DFT results

## C5H7N3O3 in P21/c, 2 GPa
HSE06+D3(BJ) results
calculated lowest direct bandgap: 3.129 eV